Calculated properties

| compound | theory | remark | dissociation energy at 0 K [eV] |
|---|---|---|---|
| the gas-phase dissociation BaBr⁺ → Ba⁺ + Br | ωB97M-V//ωB97X-D3(BJ) | not checked against measurements | 4.21 |
| gas-phase dissociation SiCp⁻ (rearranged) → Si + Cp⁻ | ωB97M-V//ωB97X-D3(BJ) | not checked against measurements; a ground state's spin is unsure | 1.97 |
| RuHF2⁻ formation by gas-phase elimination of atomic H from RuH2F2⁻ | ωB97M-V//ωB97X-D3(BJ) | not checked against measurements | 2.44 |
| gas-phase dissociation Ge(allyl)Me3⁺ → Ge(allyl)Me2 + CH3⁺ | ωB97M-V//ωB97X-D3(BJ) | not checked against measurements | 5.20 |
| the gas-phase dissociation PdI⁺ → Pd⁺ + I | ωB97M-V//ωB97X-D3(BJ) | not checked against measurements; includes a large, rough spin-orbit shift; a ground state's spin is unsure | 1.52 |
| gas-phase reaction LaF2⁻ → LaF + F⁻ | ωB97M-V//ωB97X-D3(BJ) | not checked against measurements; spin-contaminated; the ion may have a lower form | 4.16 |
| gas-phase dissociation InMe3(OH2)⁺ → InMe3⁺ + H2O | ωB97M-V//ωB97X-D3(BJ) | not checked against measurements | 0.92 |
| BI⁻ formation by gas-phase elimination of atomic Cl from BClI⁻ | ωB97M-V//ωB97X-D3(BJ) | not checked against measurements | 4.89 |